Computed values

MS-B86bl predicts that Ta2MoWC2 [P3m1] has an enthalpy of formation of -0.31 eV atom⁻¹.
BLYP gives NiPtH6 [R-3] an enthalpy of formation of 0.06 eV atom⁻¹.
HSE06 gives CdHg3Se4 [Pm-3m] an average volume per atom of 23.4 Å3/atom.
MS-PBEl gives La4Hg3Zn [P4/mmm] (P = 8 GPa) a DOS near EF (about ±0.2 eV) of 0.868 states/eV per atom.